Within rVV10, a neutral Cr monovacancy (V(Cr)) in trigonal chromium selenide bromide (CrSeBr) [P3m1] (27-atom simulation cell, with respect to the elemental phases) is found to have a formation energy of 2.0 eV. A neutral Cu antisite on the As site (Cu(As)) in monoclinic CuAsO4 [C2/c] (36-atom simulation cell, with respect to the elemental phases) was studied in MACE-MPA-0 (machine-learned potential), where its formation energy equals 5.4 eV. Within r²SCAN+rVV10, a neutral Fe interstitial in Ti3FeS6 [P-31c] (40-atom cell, from the pure elements) (remark: doubtful: it includes the strain energy of another functional's geometry) is found to have a formation energy of 0.3 eV. A neutral Co monovacancy (V(Co)) in trigonal Co2GaGe2 [P-3m1] (30-atom simulation cell, with respect to the elemental phases) was studied in SevenNet-0 (machine-learned potential), where its formation energy equals 0.4 eV. Within r²SCAN+SOC, a neutral Pt monovacancy (V(Pt)) in trigonal Pt2Pd7 [P-31m] (supercell of 27 atoms, under palladium-rich conditions) (remark: doubtful: it includes the strain energy of another functional's geometry) is found to have a formation energy of 1.3 eV. Neutral interstitial Ba (Ba(i)) in trigonal BaMoSbO6 [P312] (27-atom simulation cell, with respect to the elemental phases) was studied in rVV10 (remark: doubtful: it includes the strain energy of another functional's geometry), where its formation energy equals 2.2 eV. Within DFT (r2SCAN), a neutral O vacancy in quadruple perovskite SrFe4Cu3O12 [Im-3] (40-atom cell, from the pure elements) (remark: doubtful) is found to have a formation energy of 1.9 eV. Within hybrid DFT (HSE06), a neutral Pd monovacancy (V(Pd)) in tetragonal Zr4CoPd [P4/mcc] (24-atom simulation cell, with respect to the elemental phases) (remark: doubtful: it includes the strain energy of another functional's geometry) is found to have a formation energy of 2.8 eV. A neutral B-on-Se antisite (site 3 of 4) in K2B2Se7 [P-1] (44-atom cell, from the pure elements) was studied in hybrid DFT (HSE06), where its formation energy equals 2.7 eV. Within hybrid DFT (HSE06), a neutral Ga monovacancy (V(Ga)) (site 4 of 6) in monoclinic Ga6Al2N5P3 [Pm] (32-atom simulation cell, with respect to the elemental phases) (remark: doubtful: it includes the strain energy of another functional's geometry) is found to have a formation energy of 3.6 eV. A neutral Al interstitial in AlSbSe4 [C2/m] (36-atom cell, from the pure elements) was studied in r²SCAN+D3(BJ)-ATM (remark: doubtful: it includes the strain energy of another functional's geometry), where its formation energy equals -2.6 eV. A neutral Ga monovacancy (V(Ga)) in tetragonal Sc2AgGa [P4/mmm] (32-atom simulation cell, with respect to the elemental phases) was studied in DFT-PBEsol, where its formation energy equals 2.0 eV. A neutral Si vacancy in Ge3Si2C3 [Fmm2] (64-atom cell, from the pure elements) was studied in hybrid DFT (HSE06), where its formation energy equals 3.0 eV. Within DFT (r2SCAN), a neutral Rh monovacancy (V(Rh)) in monoclinic Y6RhZn [C2/m] (32-atom simulation cell, with respect to the elemental phases) is found to have a formation energy of 2.3 eV. A neutral Te vacancy in In4TeS3 [Pm] (32-atom cell, from the pure elements) was studied in PET-MAD-S 1.6 (machine-learned potential), where its formation energy equals 1.7 eV. Within r²SCAN+rVV10, a neutral Hf monovacancy (V(Hf)) (next to 5 Co, 7 Cr and 4 Hf) in orthorhombic HfCrCo [Amm2] (36-atom simulation cell, with respect to the elemental phases) (remark: doubtful: it includes the strain energy of another functional's geometry) is found to have a formation energy of 3.9 eV. A neutral In monovacancy (V(In)) (site 5 of 7) in monoclinic In7P3AsSb3 [Cm] (42-atom simulation cell, with respect to the elemental phases) was studied in PET-OMat-S (machine-learned potential), where its formation energy equals 1.6 eV. Within DFT-PBEsol, a neutral H interstitial in CrAl8 [I4/mmm] (27-atom cell, Cr-rich) is found to have a formation energy of 0.7 eV. Within DFT (r2SCAN), a neutral Ge monovacancy (V(Ge)) (site 1 of 3) in tetragonal La2Pt3InGe4 [P-4m2] (30-atom simulation cell, with respect to the elemental phases) is found to have a formation energy of 1.4 eV. A neutral Pb vacancy (site 1 of 2) in Pb2HfTiO6 [Cm] (30-atom cell, from the pure elements) was studied in BLYP (remark: doubtful: it includes the strain energy of another functional's geometry), where its formation energy equals 4.1 eV. Within OFR2, a neutral Al-on-W antisite in Nb6WAl [Pm-3] (32-atom cell, from the pure elements) (remark: doubtful: it includes the strain energy of another functional's geometry) is found to have a formation energy of -1.0 eV. Within DFT-PBEsol, a neutral Bi monovacancy (V(Bi)) in rhombohedral NaSc2BiO6 [R3] (40-atom simulation cell, with respect to the elemental phases) is found to have a formation energy of 10.1 eV. A neutral Sr monovacancy (V(Sr)) (site 2 of 2) in trigonal Sr3Cu4As4 [P-3m1] (33-atom simulation cell, with respect to the elemental phases) was studied in SOGGA (remark: doubtful: it includes the strain energy of another functional's geometry), where its formation energy equals 3.9 eV. Within DFT-PBEsol, neutral interstitial Ag (Ag(i)) in tetragonal Fr2AgAuCl6 [I4/mmm] (30-atom simulation cell, with respect to the elemental phases) is found to have a formation energy of 0.9 eV.